DFT results

When Cu1 Ir1 (P4/nmm) is calculated with r2SCAN, the average volume per atom is 13 Å³ per atom. When Au1 Br1 Ca2 O2 (R3̄m) is calculated with PBEsol, the E_f is -2.1 eV atom⁻¹.